{"formula": "Ge4AsTe4", "sg": "Cm, #8", "xc": "rev-vdW-DF2", "net magnetic moment [μB per atom]": 0.00}
{"formula": "NaAgAs2", "sg": "Pna21, #33", "xc": "hybrid DFT (HSE06)", "net magnetic moment [μB per atom]": 0.00}
{"formula": "iron mononitride (FeN)", "sg": "Fm-3m, #225", "xc": "DFT (r2SCAN)", "net magnetic moment [μB per atom]": 0.00}
{"formula": "Mg3Al3B10O", "sg": "R3m", "xc": "DFT (r2SCAN)", "net magnetic moment [μB per atom]": 0.00}